DFT results

ScBi$_3$Sb$_2$Te$_9$ (P3m1, no. 156) was studied in r2SCAN+D3(BJ), where its calculated energy gap equals 0.54 eV. MgScZr (I4mm, no. 107) was studied in HSEsol, where its electronic density of states near the Fermi level (within about 0.2 eV) equals 0.466 states/eV per atom and its average electron speed at the Fermi level equals 4.107 10⁵ m/s. Within HSE06, TiRu$_6$Si$_5$ (Cmmm, no. 65) (+0.5% [010] uniaxial strain) is found to have a V/N of 12.5 Å³/atom. Within OFR2, PbHg2SeTe2 (Cm) (remark: doubtful: it includes the strain energy of another functional's geometry) is found to have a formation energy per atom of -0.18 eV/atom. Within rev-vdW-DF2, SeOCl2 (Pca21) is found to have a formation energy per atom of -0.60 eV/atom. Within r2SCAN+D3(BJ), Hf$_3$Zr$_2$TiCu$_6$ (Cmm2, no. 35) (keeping the Hf$_3$Zr$_2$TiAg$_6$ lattice) is found to have a calculated energy gap of 0.00 eV. SnPb9Si2 (P-4m2) was studied in vdW-DF-cx, where its electronic density of states near the Fermi level (within about 0.4 eV) equals 0.266 states/eV per atom. Within v2-sregTM, Hf$_2$ZrO (Cc, no. 9) is found to have an electronic density of states near the Fermi level (within about 0.2 eV) of 0.335 states/eV per atom. Within GLLB-SC, Cs$_2$AuBi (Cmcm, no. 63) is found to have a calculated energy gap of 2.10 eV. Y2FeAu (P4/mmm) (+1.5% biaxial strain in the (001) plane) was studied in LDA+SOC (remark: doubtful), where its magnetic moment equals 0.03 μB/atom. MoCu$_8$ (I4/mmm, no. 139) was studied in HSE06, where its electronic density of states near the Fermi level (within about 0.2 eV) equals 0.349 states/eV per atom. Within SevenNet-l3i5 (machine-learned potential), CaRhSe3 (Cmcm) is found to have a G$_{VRH}$ of 14.98 GPa, a Hill-averaged Young's modulus of 41.34 GPa, a Poisson's ratio (Voigt–Reuss–Hill average) of 0.379, a longitudinal wave velocity of the polycrystalline aggregate of 3.641 km/s, a S-wave velocity of the polycrystalline material of 1.605 km/s and a θ$_D$ from the mean sound velocity of 193.4 K. Within r2SCAN+SOC, CaAu$_2$Sn$_7$ (I4/mmm, no. 139) (+0.75% [001] uniaxial strain) is found to have a calculated energy gap of 0.00 eV. BeSe$_2$ (Pnnm, no. 58) was studied in CAM-B3LYP, where its calculated lowest direct bandgap equals 4.211 eV. A two-dimensional crystal of WReSeS$_3$ was studied in r2SCAN, where its lattice parameter along the a axis equals 3.182 Å, its b-axis lattice constant equals 5.626 Å, its mean nearest-neighbor separation equals 2.409 Å, its z$_{max}$ − z$_{min}$ of the atomic positions equals 3.263 Å, its shortest Re–neighbor distance in the first coordination shell equals 2.367 Å and its longest Re–X distance (X = first-shell neighbor) equals 2.538 Å. CaPdGe (P21/c) was studied in PBEsol, where its V/N equals 20.0 Å³/atom. Within LDA, PbAg2GeO4 (I222) (at 12 GPa) is found to have a calculated lowest direct bandgap of 1.134 eV. Within MACE-MPA-0 (machine-learned potential), In3GaN4 (R-3m) is found to have a V/N of 12.1 Å³/atom. Within PBEsol, LaNiO6Br (P312) (remark: not the ground state) is found to have a B$_0$ of 137 GPa. Within PET-OMat-S (machine-learned potential), ordered Hf$_{0.5}$Ti$_{0.5}$Au (C2/m, no. 12) (+3.6% axial strain along [100] at fixed cross-section) is found to have a strain energy of 14.49 meV per atom and a uniaxial tensile stress (negative in compression) of 6.679 GPa. Zn2PN3 (Cmc21) (-1.2% uniaxial strain along [100]) was studied in GLLB-SC, where its effective mass of electrons equals 0.33 m0. Within PET-OMat-S (machine-learned potential), TaNbGe (P$\bar{6}$2m, no. 189) is found to have a lowest optical phonon frequency at Γ (imaginary shown as negative) of -46.11 cm^-1. BaRuF6 (R-3m) was studied in SevenNet-0 (machine-learned potential), where its B$_0$ equals 45 GPa. Mo$_2$TiSi$_2$C$_5$ (P3m1, no. 156) was studied in r2SCAN, where its formation energy per atom equals 0.11 eV/atom.